Computed values

ScPtZnGa (space group F-43m) / r²SCAN / magnetic moment 0.0 μB/atom
La₂SeF₄ (space group R-3m) / DD-r²SCANH with spin-orbit coupling / calculated VBM–CBM gap 5.1 eV